First-principles data

Calculations on Sc2Mn4Cu3C3 (C2/c) with DFT (r2SCAN) yield a density of electronic states at ε_F of 0.49 per eV per atom. Calculations on PtAgAu (C2/m) with DFT (r2SCAN) yield an ε_2^inter(0.5 eV) of 48, an ε_2^inter(0.75 eV) of 40, an ε_2^inter(1 eV) of 29, an ε_2^inter(1.25 eV) of 22, an ε_2^inter(1.5 eV) of 21 and an ε_2^inter(2 eV) of 22. With DFT (r2SCAN), we obtain for AuRhTeO6 (#163) a nearest-neighbour Te–O distance of 1.95 Å, a nearest-neighbour Rh–O distance of 2.00 Å and a nearest-neighbour Au–O distance of 2.25 Å. With DFT (r2SCAN), we obtain for Y6Rh2In (#71) an unscreened Drude plasma energy of 1.58 eV, a minimum Drude plasma frequency over polarization directions of 1.37 eV, a lowest plasmon energy of 11.97 eV, a plasmonic quality factor −ε_1/ε_2 at 633 nm of 0.04, an opaque-surface solar absorptance α_sol of 44 % and a luminous transmittance T_lum for a 10 nm thin film of 25 %.